DFT results

Na5GaF8 [Cmmm] / G0W0@r2SCAN (with r2SCAN's spin-orbit coupling added) / calculated least direct gap by G0W0 with spin-orbit coupling 11.30 eV / calculated excess of the least direct gap over the band gap by G0W0 with spin-orbit coupling 0.03 eV
Cd2Si2AsP3 [C2] / G0W0@r2SCAN (with r2SCAN's spin-orbit coupling added) / calculated least direct gap by G0W0 with spin-orbit coupling 2.02 eV / calculated excess of the least direct gap over the band gap by G0W0 with spin-orbit coupling 0.00 eV
Cd2HgTe2S [Cmc21] / G0W0@r2SCAN (with r2SCAN's spin-orbit coupling added) / calculated least direct gap by G0W0 with spin-orbit coupling 1.14 eV / calculated excess of the least direct gap over the band gap by G0W0 with spin-orbit coupling 0.00 eV
Y2SrF8 [C2/m] / G0W0@r2SCAN (with r2SCAN's spin-orbit coupling added) / calculated least direct gap by G0W0 with spin-orbit coupling 11.57 eV / calculated excess of the least direct gap over the band gap by G0W0 with spin-orbit coupling 0.05 eV
Cd2Hg2TeS3 [C2] / G0W0@r2SCAN (with r2SCAN's spin-orbit coupling added) / calculated least direct gap by G0W0 with spin-orbit coupling 0.96 eV / calculated excess of the least direct gap over the band gap by G0W0 with spin-orbit coupling 0.00 eV
anorpiment (As2S3) [P-1] / G0W0@r2SCAN (with r2SCAN's spin-orbit coupling added) / calculated least direct gap by G0W0 with spin-orbit coupling 3.22 eV / calculated excess of the least direct gap over the band gap by G0W0 with spin-orbit coupling 0.24 eV
rhombohedral GeSe / G0W0@r2SCAN (with r2SCAN's spin-orbit coupling added) / calculated least direct gap by G0W0 with spin-orbit coupling 0.76 eV / calculated excess of the least direct gap over the band gap by G0W0 with spin-orbit coupling 0.13 eV
Al6Ge5 [R-3c] / G0W0@r2SCAN (with r2SCAN's spin-orbit coupling added) / calculated least direct gap by G0W0 with spin-orbit coupling 1.11 eV / calculated excess of the least direct gap over the band gap by G0W0 with spin-orbit coupling 0.29 eV
Ga4Y2Sr6O15 [P2/c] / G0W0@r2SCAN (with r2SCAN's spin-orbit coupling added) / calculated least direct gap by G0W0 with spin-orbit coupling 6.07 eV / calculated excess of the least direct gap over the band gap by G0W0 with spin-orbit coupling 0.00 eV
ScY3O6 [Ia-3] / G0W0@r2SCAN (with r2SCAN's spin-orbit coupling added) / calculated least direct gap by G0W0 with spin-orbit coupling 5.90 eV / calculated excess of the least direct gap over the band gap by G0W0 with spin-orbit coupling 0.00 eV
Ta2Ca2O7 [P21] / G0W0@r2SCAN (with r2SCAN's spin-orbit coupling added) / calculated least direct gap by G0W0 with spin-orbit coupling 5.66 eV / calculated excess of the least direct gap over the band gap by G0W0 with spin-orbit coupling 0.03 eV
InZnAsTe [R3m] / G0W0@r2SCAN (with r2SCAN's spin-orbit coupling added) / calculated least direct gap by G0W0 with spin-orbit coupling 0.94 eV / calculated excess of the least direct gap over the band gap by G0W0 with spin-orbit coupling 0.00 eV